Compound; Symmetry; Method; Remark; Energy of mixing ΔE_mix (reference states: TiCo3 and NiCo3, both in space group Pm-3m) [meV/atom]
Co6NiTi; Fm-3m, No. 225; RPA@PBEsol; doubtful: it includes the strain energy of another functional's geometry; 23.29